[HSEsol] BaZnAlSi2 (space group I-4m2, no. 119): average DOS within approximately ±0.2 eV of the Fermi level = 0.335 states/eV per atom
[DFT-PBEsol] SrPdP (space group I4_1md, no. 109), (100) facet, 8.4 Å film: average DOS within approximately ±0.2 eV of the Fermi level = 0.629 states/eV per atom